Calculated properties

AlHfZr2 (space group P4/mmm, No. 123) / rVV10 (remark: without LO-TO splitting) / top optical phonon: 244 cm⁻¹